First-principles data

r2SCAN+rVV10 predicts that a surface Ge atom (bonded to S and 3 Ge; 2.1 Å below the surface's top heavy atom; one of 4 alike) of SH/H-terminated Ge(100)-(2×1) (one of each per dimer, all SH on the same side of the dimer row) has an internuclear distance of the germanium-sulfur bond of 2.24 Å, a shortest Ge–Ge bond length of 2.45 Å and a largest bonded Ge–Ge distance of 2.51 Å.